Relaxed structures from a DFT study of Hf(HCl)CpNCl2 adsorbed on Hf/N-terminated HfN(100)

They can include metastable forms and reference structures, such as a clean host or a free molecule. Learned potentials proposed many of the starting structures, and made any amorphous part.

A slab (C5Cl3H6Hf61N61), relaxed in rev-vdW-DF2 with the first 60 atoms held:
136
Lattice="13.205 0 0 -6.2141 11.6514 0 0 0 27.5" pbc="T T F"
N 0.01 0 6
Hf 8.166 0.388 6
N 3.117 0.777 6
Hf 11.273 1.165 6
N 6.224 1.554 6
Hf 1.175 1.942 6
N 9.331 2.33 6
Hf 4.282 2.719 6
N -0.767 3.107 6
Hf 7.389 3.495 6
N 2.34 3.884 6
Hf 10.496 4.272 6
N 5.447 4.661 6
Hf 0.398 5.049 6
N 8.554 5.437 6
Hf 3.505 5.826 6
N -1.544 6.214 6
Hf 6.613 6.603 6
N 1.563 6.991 6
Hf -3.485 7.379 6
N 4.671 7.768 6
Hf -0.378 8.156 6
N 7.778 8.544 6
Hf 2.729 8.933 6
N -2.32 9.321 6
Hf 5.836 9.71 6
N 0.787 10.098 6
Hf -4.262 10.486 6
N 3.894 10.875 6
Hf -1.155 11.263 6
Hf 0.01 0 8.265
N 8.166 0.388 8.265
Hf 3.117 0.777 8.265
N 11.273 1.165 8.265
Hf 6.224 1.554 8.265
N 1.175 1.942 8.265
Hf 9.331 2.33 8.265
N 4.282 2.719 8.265
Hf -0.767 3.107 8.265
N 7.389 3.495 8.265
Hf 2.34 3.884 8.265
N 10.496 4.272 8.265
Hf 5.447 4.661 8.265
N 0.398 5.049 8.265
Hf 8.554 5.437 8.265
N 3.505 5.826 8.265
Hf -1.544 6.214 8.265
N 6.613 6.603 8.265
Hf 1.563 6.991 8.265
N -3.485 7.379 8.265
Hf 4.671 7.768 8.265
N -0.378 8.156 8.265
Hf 7.778 8.544 8.265
N 2.729 8.933 8.265
Hf -2.32 9.321 8.265
N 5.836 9.71 8.265
Hf 0.787 10.098 8.265
N -4.262 10.486 8.265
Hf 3.894 10.875 8.265
N -1.155 11.263 8.265
Hf 8.17 0.385 10.522
Hf 11.274 1.173 10.534
Hf 1.18 1.958 10.52
Hf 4.274 2.737 10.525
Hf 7.393 3.515 10.52
Hf 10.488 4.295 10.528
Hf 3.494 5.84 10.531
Hf 6.604 6.592 10.485
Hf -3.487 7.352 10.526
Hf -0.36 8.122 10.523
Hf 2.736 8.896 10.523
Hf 5.825 9.688 10.512
Hf -4.266 10.483 10.523
Hf -1.153 11.262 10.53
N 3.116 0.781 10.553
N 6.225 1.566 10.569
N 9.328 2.34 10.572
N -0.767 3.12 10.587
N 2.346 3.895 10.574
N 5.445 4.667 10.603
Hf 0.405 5.064 10.618
N 8.548 5.44 10.598
N -1.547 6.215 10.574
N 1.569 6.989 10.598
N 4.675 7.765 10.61
N 7.775 8.532 10.573
N -2.317 9.306 10.579
N 0.792 10.082 10.579
N 3.892 10.858 10.579
N -6.207 11.648 10.567
N 6.611 6.599 12.618
Hf 3.118 0.764 12.7
Hf 6.221 1.539 12.707
Hf 9.328 2.323 12.713
Hf -0.794 3.059 12.731
N 3.526 5.827 12.748
Hf 7.784 8.553 12.732
Hf -2.323 9.337 12.71
Hf 0.777 10.121 12.713
Hf 3.896 10.884 12.714
Hf -6.198 11.649 12.705
N 1.169 1.919 12.797
N 4.305 2.71 12.818
N 7.395 3.48 12.798
Hf 2.357 3.839 12.817
N 10.461 4.268 12.815
Hf 5.447 4.655 12.815
Hf -1.587 6.222 12.821
N -3.505 7.389 12.786
N -0.387 8.185 12.77
N 2.768 8.957 12.809
N 5.835 9.715 12.798
N 8.168 0.386 12.859
N 11.271 1.157 12.868
N -4.269 10.481 12.857
N -1.155 11.259 12.865
N 0.378 5.021 13.03
Hf 8.5 5.452 12.957
Hf 4.743 7.745 12.973
Hf 1.61 7.051 13.064
H 7.771 8.212 14.913
N 1.56 6.859 15.029
C 7.689 5.941 15.122
C 5.639 7.395 15.138
C 6.421 5.158 15.247
C 5.301 5.965 15.278
Cl 2.421 3.569 15.376
Hf 0.554 5.305 15.361
Cl -1.785 6.29 15.378
C 7.174 7.39 15.419
H 6.4 4.086 15.468
H 4.283 5.613 15.465
H 5.063 8.035 15.829
H 8.447 5.618 15.857
H 7.367 7.656 16.477
Cl 0.311 4.905 17.717

A slab (C5Cl3H6Hf61N61), relaxed in rev-vdW-DF2 with the first 60 atoms held:
136
Lattice="13.205 0 0 -6.2141 11.6514 0 0 0 27.5" pbc="T T F"
N 0.01 0 6
Hf 8.166 0.388 6
N 3.117 0.777 6
Hf 11.273 1.165 6
N 6.224 1.554 6
Hf 1.175 1.942 6
N 9.331 2.33 6
Hf 4.282 2.719 6
N -0.767 3.107 6
Hf 7.389 3.495 6
N 2.34 3.884 6
Hf 10.496 4.272 6
N 5.447 4.661 6
Hf 0.398 5.049 6
N 8.554 5.437 6
Hf 3.505 5.826 6
N -1.544 6.214 6
Hf 6.613 6.603 6
N 1.563 6.991 6
Hf -3.485 7.379 6
N 4.671 7.768 6
Hf -0.378 8.156 6
N 7.778 8.544 6
Hf 2.729 8.933 6
N -2.32 9.321 6
Hf 5.836 9.71 6
N 0.787 10.098 6
Hf -4.262 10.486 6
N 3.894 10.875 6
Hf -1.155 11.263 6
Hf 0.01 0 8.265
N 8.166 0.388 8.265
Hf 3.117 0.777 8.265
N 11.273 1.165 8.265
Hf 6.224 1.554 8.265
N 1.175 1.942 8.265
Hf 9.331 2.33 8.265
N 4.282 2.719 8.265
Hf -0.767 3.107 8.265
N 7.389 3.495 8.265
Hf 2.34 3.884 8.265
N 10.496 4.272 8.265
Hf 5.447 4.661 8.265
N 0.398 5.049 8.265
Hf 8.554 5.437 8.265
N 3.505 5.826 8.265
Hf -1.544 6.214 8.265
N 6.613 6.603 8.265
Hf 1.563 6.991 8.265
N -3.485 7.379 8.265
Hf 4.671 7.768 8.265
N -0.378 8.156 8.265
Hf 7.778 8.544 8.265
N 2.729 8.933 8.265
Hf -2.32 9.321 8.265
N 5.836 9.71 8.265
Hf 0.787 10.098 8.265
N -4.262 10.486 8.265
Hf 3.894 10.875 8.265
N -1.155 11.263 8.265
Hf 8.139 0.404 10.531
Hf 11.266 1.173 10.531
Hf 1.172 1.942 10.53
Hf 4.305 2.704 10.513
Hf 7.384 3.465 10.529
Hf 10.494 4.265 10.534
Hf 0.394 5.051 10.53
Hf 3.503 5.828 10.53
Hf 6.615 6.602 10.53
Hf -3.485 7.378 10.533
Hf -0.37 8.165 10.535
Hf 2.718 8.936 10.529
Hf 5.841 9.705 10.53
Hf -4.261 10.483 10.529
Hf -1.129 11.281 10.525
N 0.007 0 10.562
N 3.124 0.776 10.578
N 6.223 1.554 10.592
N 9.325 2.325 10.575
N -0.767 3.109 10.564
N 2.347 3.879 10.575
N 5.45 4.654 10.576
N 8.549 5.425 10.578
N -1.545 6.218 10.564
N 1.561 6.992 10.565
N 4.668 7.769 10.562
N 7.782 8.541 10.56
N -2.31 9.331 10.579
N 0.79 10.107 10.597
N 3.886 10.88 10.572
Hf 3.1 0.773 12.716
Hf -0.763 3.106 12.72
Hf 2.331 3.888 12.713
Hf 5.441 4.676 12.715
Hf 8.559 5.448 12.721
Hf -1.541 6.21 12.715
Hf 1.567 6.987 12.717
Hf 4.673 7.765 12.713
Hf 7.774 8.545 12.715
Hf -2.328 9.312 12.72
Hf 3.913 10.857 12.702
Hf -6.201 11.649 12.711
N 8.171 0.383 12.769
N 11.278 1.153 12.827
Hf 9.363 2.348 12.775
N 4.261 2.73 12.777
N 7.388 3.505 12.802
N -0.38 8.158 12.849
N 2.739 8.931 12.833
Hf 0.797 10.085 12.811
N -1.166 11.253 12.785
N 1.179 1.943 12.864
N 10.498 4.279 12.855
N 0.398 5.05 12.863
N 3.504 5.821 12.861
N 6.615 6.597 12.863
N -3.484 7.379 12.86
N 5.838 9.707 12.863
N -4.256 10.485 12.86
Hf 6.187 1.568 13.081
H 8.79 1.187 14.697
N 6.091 1.559 15.063
C 9.251 1.881 15.425
Cl 1.081 10.184 15.561
H 11.282 0.985 15.661
H 7.635 3.393 15.921
C 10.546 1.722 15.98
C 8.565 2.897 16.206
Hf 7.097 0.864 16.46
C 10.679 2.619 17.06
C 9.467 3.337 17.192
H 11.573 2.761 17.665
H 9.944 0.997 17.93
H 9.268 4.123 17.918
Cl 5.678 1.016 18.343
Cl 9.175 0.016 18.43

A slab (C5Cl3H6Hf61N61), relaxed in rev-vdW-DF2 with the first 60 atoms held:
136
Lattice="13.205 0 0 -6.2141 11.6514 0 0 0 27.5" pbc="T T F"
N 0.01 0 6
Hf 8.166 0.388 6
N 3.117 0.777 6
Hf 11.273 1.165 6
N 6.224 1.554 6
Hf 1.175 1.942 6
N 9.331 2.33 6
Hf 4.282 2.719 6
N -0.767 3.107 6
Hf 7.389 3.495 6
N 2.34 3.884 6
Hf 10.496 4.272 6
N 5.447 4.661 6
Hf 0.398 5.049 6
N 8.554 5.437 6
Hf 3.505 5.826 6
N -1.544 6.214 6
Hf 6.613 6.603 6
N 1.563 6.991 6
Hf -3.485 7.379 6
N 4.671 7.768 6
Hf -0.378 8.156 6
N 7.778 8.544 6
Hf 2.729 8.933 6
N -2.32 9.321 6
Hf 5.836 9.71 6
N 0.787 10.098 6
Hf -4.262 10.486 6
N 3.894 10.875 6
Hf -1.155 11.263 6
Hf 0.01 0 8.265
N 8.166 0.388 8.265
Hf 3.117 0.777 8.265
N 11.273 1.165 8.265
Hf 6.224 1.554 8.265
N 1.175 1.942 8.265
Hf 9.331 2.33 8.265
N 4.282 2.719 8.265
Hf -0.767 3.107 8.265
N 7.389 3.495 8.265
Hf 2.34 3.884 8.265
N 10.496 4.272 8.265
Hf 5.447 4.661 8.265
N 0.398 5.049 8.265
Hf 8.554 5.437 8.265
N 3.505 5.826 8.265
Hf -1.544 6.214 8.265
N 6.613 6.603 8.265
Hf 1.563 6.991 8.265
N -3.485 7.379 8.265
Hf 4.671 7.768 8.265
N -0.378 8.156 8.265
Hf 7.778 8.544 8.265
N 2.729 8.933 8.265
Hf -2.32 9.321 8.265
N 5.836 9.71 8.265
Hf 0.787 10.098 8.265
N -4.262 10.486 8.265
Hf 3.894 10.875 8.265
N -1.155 11.263 8.265
Hf 8.151 0.386 10.541
Hf 11.271 1.168 10.529
Hf 1.18 1.942 10.535
Hf 4.286 2.712 10.511
Hf 7.384 3.487 10.538
Hf 10.495 4.27 10.529
Hf 0.398 5.049 10.53
Hf 3.508 5.827 10.531
Hf 6.615 6.604 10.528
Hf -3.471 7.405 10.521
Hf -0.397 8.179 10.524
Hf 2.722 8.938 10.528
Hf 5.837 9.711 10.531
Hf -4.231 10.481 10.53
Hf -1.162 11.239 10.538
N 3.123 0.772 10.567
N 6.213 1.538 10.578
N 9.325 2.327 10.569
N -0.767 3.107 10.564
N 2.345 3.884 10.567
N 5.447 4.659 10.565
N 8.56 5.446 10.576
N -1.543 6.222 10.577
N 1.556 6.997 10.576
N 4.669 7.769 10.565
N 7.786 8.55 10.573
N -2.318 9.323 10.596
N 0.782 10.098 10.583
N 3.89 10.877 10.567
N -6.193 11.65 10.579
Hf 0.006 0.006 12.719
Hf 9.332 2.329 12.72
Hf -0.764 3.108 12.717
Hf 2.341 3.889 12.72
Hf 5.444 4.666 12.718
Hf 8.548 5.43 12.716
Hf -1.538 6.199 12.716
Hf 1.572 6.981 12.715
Hf 4.674 7.77 12.715
Hf 7.767 8.546 12.716
Hf 3.899 10.876 12.716
N -1.151 11.244 12.746
Hf 3.123 0.819 12.752
Hf 6.209 1.589 12.775
N 4.274 2.745 12.755
N -3.488 7.374 12.798
N -0.375 8.142 12.794
N 2.737 8.924 12.831
Hf 0.81 10.088 12.787
N -4.268 10.491 12.81
N 8.164 0.395 12.853
N 11.273 1.167 12.861
N 1.175 1.943 12.86
N 7.392 3.504 12.859
N 10.494 4.277 12.859
N 0.397 5.054 12.866
N 3.508 5.828 12.864
N 6.62 6.607 12.862
N 5.841 9.715 12.862
Hf -2.323 9.309 13.092
H 6.178 0.505 15.031
H -2.835 11.616 14.963
N -2.28 9.408 15.104
C 5.34 1.185 15.246
C 3.914 0.859 15.352
Cl 0.964 9.905 15.544
C 5.507 2.49 15.759
C 3.275 2.018 15.887
H 6.467 2.984 15.905
H 2.208 2.095 16.092
C 4.239 3.007 16.11
Hf -1.34 10.458 16.301
H 4.052 3.993 16.533
Cl -2.012 9.657 18.46
Cl 6.377 0.573 18.642
H -0.612 11.26 19.092

A slab (C5Cl3H6Hf61N61), relaxed in rev-vdW-DF2 with the first 60 atoms held:
136
Lattice="13.205 0 0 -6.2141 11.6514 0 0 0 27.5" pbc="T T F"
N 0.01 0 6
Hf 8.166 0.388 6
N 3.117 0.777 6
Hf 11.273 1.165 6
N 6.224 1.554 6
Hf 1.175 1.942 6
N 9.331 2.33 6
Hf 4.282 2.719 6
N -0.767 3.107 6
Hf 7.389 3.495 6
N 2.34 3.884 6
Hf 10.496 4.272 6
N 5.447 4.661 6
Hf 0.398 5.049 6
N 8.554 5.437 6
Hf 3.505 5.826 6
N -1.544 6.214 6
Hf 6.613 6.603 6
N 1.563 6.991 6
Hf -3.485 7.379 6
N 4.671 7.768 6
Hf -0.378 8.156 6
N 7.778 8.544 6
Hf 2.729 8.933 6
N -2.32 9.321 6
Hf 5.836 9.71 6
N 0.787 10.098 6
Hf -4.262 10.486 6
N 3.894 10.875 6
Hf -1.155 11.263 6
Hf 0.01 0 8.265
N 8.166 0.388 8.265
Hf 3.117 0.777 8.265
N 11.273 1.165 8.265
Hf 6.224 1.554 8.265
N 1.175 1.942 8.265
Hf 9.331 2.33 8.265
N 4.282 2.719 8.265
Hf -0.767 3.107 8.265
N 7.389 3.495 8.265
Hf 2.34 3.884 8.265
N 10.496 4.272 8.265
Hf 5.447 4.661 8.265
N 0.398 5.049 8.265
Hf 8.554 5.437 8.265
N 3.505 5.826 8.265
Hf -1.544 6.214 8.265
N 6.613 6.603 8.265
Hf 1.563 6.991 8.265
N -3.485 7.379 8.265
Hf 4.671 7.768 8.265
N -0.378 8.156 8.265
Hf 7.778 8.544 8.265
N 2.729 8.933 8.265
Hf -2.32 9.321 8.265
N 5.836 9.71 8.265
Hf 0.787 10.098 8.265
N -4.262 10.486 8.265
Hf 3.894 10.875 8.265
N -1.155 11.263 8.265
Hf 8.197 0.409 10.529
Hf 1.16 1.947 10.514
Hf 4.274 2.727 10.53
Hf 7.404 3.486 10.513
Hf 10.497 4.245 10.519
Hf 0.387 5.035 10.488
Hf 3.497 5.823 10.526
Hf 6.61 6.605 10.526
Hf -3.472 7.378 10.525
Hf -0.377 8.148 10.524
Hf 2.739 8.951 10.528
Hf 5.83 9.731 10.526
Hf -4.271 10.492 10.53
Hf -1.154 11.262 10.527
N 0.008 0.011 10.589
N 3.113 0.783 10.566
Hf 11.266 1.171 10.618
N 6.229 1.555 10.571
N 9.335 2.333 10.601
N -0.776 3.095 10.572
N 2.331 3.879 10.605
N 5.449 4.66 10.579
N 8.559 5.436 10.574
N -1.547 6.2 10.608
N 1.564 6.992 10.581
N 4.666 7.771 10.565
N 7.778 8.546 10.561
N -2.318 9.32 10.567
N 0.794 10.103 10.579
N 3.899 10.888 10.582
N 0.42 5.082 12.632
Hf 3.135 0.781 12.707
Hf 6.197 1.547 12.707
N 1.184 1.932 12.745
N 10.473 4.296 12.71
Hf 5.432 4.663 12.717
Hf 8.546 5.474 12.705
Hf 1.561 6.983 12.739
Hf 4.678 7.764 12.709
Hf 7.78 8.534 12.704
Hf -2.322 9.317 12.715
Hf 0.777 10.097 12.714
N 8.144 0.392 12.785
N 7.356 3.519 12.805
Hf 2.311 3.908 12.804
N 3.507 5.835 12.843
Hf -1.503 6.199 12.81
N -0.375 8.163 12.835
N 2.719 8.923 12.827
N 5.854 9.7 12.802
N -4.231 10.469 12.826
Hf 3.879 10.825 12.826
Hf -6.121 11.612 12.812
N 11.29 1.17 12.928
N 4.269 2.727 12.88
Hf -0.714 3.176 12.864
N 6.607 6.601 12.864
N -3.471 7.367 12.869
N -1.149 11.26 12.861
Hf 9.263 2.403 13.075
N 9.621 2.382 15.025
Hf 11.255 1.435 15.117
C -0.537 3.537 15.214
C -1.067 4.931 15.214
C 0.938 3.743 15.259
Cl 0.42 0.035 15.45
H -2.119 5.13 15.436
C 1.22 5.12 15.428
C -0.001 5.844 15.403
Cl 3.957 10.752 15.403
H 1.628 2.929 15.496
H 2.204 5.543 15.643
H -0.108 6.911 15.605
H -0.92 2.977 16.142
H 12.58 0.355 17.485
Cl 11.561 1.046 17.951

A slab (C5Cl3H6Hf61N61), relaxed in rev-vdW-DF2 with the first 60 atoms held:
136
Lattice="13.205 0 0 -6.2141 11.6514 0 0 0 27.5" pbc="T T F"
N 0.01 0 6
Hf 8.166 0.388 6
N 3.117 0.777 6
Hf 11.273 1.165 6
N 6.224 1.554 6
Hf 1.175 1.942 6
N 9.331 2.33 6
Hf 4.282 2.719 6
N -0.767 3.107 6
Hf 7.389 3.495 6
N 2.34 3.884 6
Hf 10.496 4.272 6
N 5.447 4.661 6
Hf 0.398 5.049 6
N 8.554 5.437 6
Hf 3.505 5.826 6
N -1.544 6.214 6
Hf 6.613 6.603 6
N 1.563 6.991 6
Hf -3.485 7.379 6
N 4.671 7.768 6
Hf -0.378 8.156 6
N 7.778 8.544 6
Hf 2.729 8.933 6
N -2.32 9.321 6
Hf 5.836 9.71 6
N 0.787 10.098 6
Hf -4.262 10.486 6
N 3.894 10.875 6
Hf -1.155 11.263 6
Hf 0.01 0 8.265
N 8.166 0.388 8.265
Hf 3.117 0.777 8.265
N 11.273 1.165 8.265
Hf 6.224 1.554 8.265
N 1.175 1.942 8.265
Hf 9.331 2.33 8.265
N 4.282 2.719 8.265
Hf -0.767 3.107 8.265
N 7.389 3.495 8.265
Hf 2.34 3.884 8.265
N 10.496 4.272 8.265
Hf 5.447 4.661 8.265
N 0.398 5.049 8.265
Hf 8.554 5.437 8.265
N 3.505 5.826 8.265
Hf -1.544 6.214 8.265
N 6.613 6.603 8.265
Hf 1.563 6.991 8.265
N -3.485 7.379 8.265
Hf 4.671 7.768 8.265
N -0.378 8.156 8.265
Hf 7.778 8.544 8.265
N 2.729 8.933 8.265
Hf -2.32 9.321 8.265
N 5.836 9.71 8.265
Hf 0.787 10.098 8.265
N -4.262 10.486 8.265
Hf 3.894 10.875 8.265
N -1.155 11.263 8.265
Hf 8.17 0.385 10.522
Hf 11.274 1.173 10.534
Hf 1.179 1.958 10.52
Hf 4.274 2.738 10.525
Hf 7.393 3.515 10.52
Hf 10.488 4.295 10.528
Hf 3.494 5.84 10.531
Hf 6.604 6.592 10.486
Hf -3.487 7.352 10.526
Hf -0.361 8.122 10.523
Hf 2.735 8.896 10.523
Hf 5.824 9.688 10.513
Hf -4.266 10.483 10.523
Hf -1.153 11.263 10.53
N 3.116 0.781 10.553
N 6.225 1.566 10.569
N 9.328 2.341 10.572
N -0.767 3.12 10.587
N 2.346 3.895 10.574
N 5.445 4.667 10.603
Hf 0.405 5.064 10.618
N 8.547 5.44 10.598
N -1.547 6.215 10.574
N 1.569 6.989 10.598
N 4.674 7.765 10.608
N 7.774 8.532 10.572
N -2.317 9.306 10.579
N 0.792 10.082 10.579
N 3.892 10.858 10.579
N -6.207 11.648 10.567
N 6.611 6.601 12.619
Hf 3.118 0.764 12.7
Hf 6.221 1.54 12.707
Hf 9.328 2.324 12.713
Hf -0.794 3.059 12.731
N 3.526 5.827 12.748
Hf 7.785 8.554 12.731
Hf -2.323 9.337 12.71
Hf 0.777 10.121 12.713
Hf 3.896 10.884 12.714
Hf -6.198 11.649 12.705
N 1.168 1.919 12.797
N 4.305 2.71 12.818
N 7.395 3.481 12.798
Hf 2.356 3.84 12.816
N 10.461 4.268 12.815
Hf 5.447 4.655 12.816
Hf -1.587 6.222 12.821
N -3.505 7.389 12.787
N -0.387 8.185 12.77
N 2.767 8.958 12.809
N 5.835 9.714 12.8
N 8.168 0.386 12.859
N 11.271 1.157 12.868
N -4.269 10.482 12.857
N -1.155 11.259 12.865
N 0.377 5.021 13.03
Hf 8.5 5.454 12.96
Hf 4.742 7.745 12.972
Hf 1.61 7.051 13.064
H 7.75 8.214 14.909
N 1.559 6.859 15.029
C 7.684 5.943 15.123
C 5.625 7.386 15.138
C 6.421 5.153 15.248
C 5.296 5.953 15.277
Cl 2.417 3.567 15.377
Hf 0.553 5.306 15.363
Cl -1.787 6.286 15.379
C 7.16 7.389 15.418
H 6.404 4.081 15.471
H 4.281 5.594 15.465
H 5.045 8.02 15.832
H 8.443 5.626 15.86
H 7.353 7.659 16.476
Cl 0.313 4.909 17.719
